[TPSS] SnGe2Se2Te (Cmc21), (110) surface, 11.4 Å thick film: ionization potential = 4.50 eV
[r²SCAN] KNa4CuO2Se (P4/mmm), substitutional Sb impurity at the Se site (Sb_Se), 1 of 4 replaced: substitution energy = 3.15 eV
[GGA-PBEsol] Au2Al (Fm-3m), (110) surface, 12.7 Å film: surface energy = 1.03 J/m²
[r²SCAN] Hf2Ni4ZnAl (P-3m1), (10-10) surface, 10.5 Å film: density of states within about 0.2 eV of the Fermi level = 0.539 states/eV per atom
[r2SCAN+rVV10] CoAl3 (P63/mmc), (0001) surface, 15.0 Å thick film: density of states within about 0.2 eV of the Fermi level = 0.473 states/eV per atom
[GGA-PBEsol] CsFe2Se3 (Cmcm): net moment = 0.13 μB per atom
[MACE-MPA-0+D3(BJ) (machine-learned potential)] Ge3AsP2 (C2/m), ultrathin sheet, 1 ML: cleavage energy = 0.53 J/m²
[HSE] Ta3Al2C (P4132), substitutional N impurity at the C site (N_C), 1 of 4 replaced (remark: doubtful): substitution energy = -1.02 eV
[r2SCAN+SOC] Ti3Ir2Pt (P4/mmm), (101) surface, 11.1 Å thick film: work function = 4.19 eV
[N12] Ir3Se2Te4 (C2/m), (110) surface, 7.7 Å thick film (remark: doubtful: it includes the strain energy of another functional's geometry): surface energy = 1.01 J/m²
[vdW-DF] HfAgZn, (100) film, about 8 Å thick (on the ordered crystal's own axes), with Cu for the outermost Ag: work function = 3.39 eV
[r²SCAN] Pd5SnTe2, neutral vacancy on the Pd sublattice (V_Pd) (10-fold site) in a sheet, 32 atoms/cell (remark: doubtful): work function = 4.67 eV
[r²SCAN] Hg2NbF6 (P-31m), neutral antisite Nb on the Hg sublattice (Nb_Hg), 27 atoms/cell: mean outward shift of the defect site's first shell of neighbours = -0.202 Å, largest shift of a host atom = 0.378 Å
[r²SCAN] Sr2FeO3F (I4mm), neutral O vacancy (next to 1 Fe), 28-atom cell: net spin moment of the cell = 0.000 μB, largest spin moment on one atom = 3.789 μB
[HSE03] Ca2Ni2Zn (Immm), (100) surface, 6.1 Å thick film (remark: doubtful): density of states within about 0.2 eV of the Fermi level = 0.421 states/eV per atom
[r²SCAN] Sc10Bi3Sb5Te2 (Amm2): mean distance from Sb to its 6 nearest neighbours = 2.955 Å
[PBEsol+DMFT] BaLaPd2Ga2, thin film exposing the (11-20) face, approximately 9 Å thick, with Al on the outermost Ga sites: computed band gap = 0.00 eV
[HSE] LaYNiCu (Amm2), (010) surface, 11.3 Å thick film: density of states within about 0.2 eV of the Fermi level = 0.585 states/eV per atom
[r2SCAN+D3(BJ)-ATM] Zr8N3O2 (C2/m), (110) surface, 16.5 Å thick film: density of states within about 0.2 eV of the Fermi level = 0.551 states/eV per atom
[r2SCAN+rVV10] SnBiSbTe4 (P2/m), ultrathin sheet, 1 ML: energy of formation = -0.18 eV per atom
[HSEsol] NaLiSeO4 (I-4): computed smallest direct gap = 6.325 eV
[PET-OMAD-S (machine-learned potential)] MgZrRh (P4/nmm), (100) surface, 9.7 Å film: surface energy = 1.76 J/m²
[EAM (force field)] PdAuAgCu (P4mm) (remark: doubtful: it relaxed to a cell whose proportions differ from the given one's by over 8%): elastic constant C44 = 58.62 GPa, Poisson's ratio (Hill average) = 0.374, longitudinal speed of sound in a polycrystal = 3.840 km/s, transverse speed of sound in a polycrystal = 1.720 km/s, elastic Debye temperature = 233.5 K
[HSE] Cd2SnSiAs4 (I-42m), Ga substituting for Cd, 1 in 8: density of states within about 0.4 eV of the Fermi level = 0.123 states/eV per atom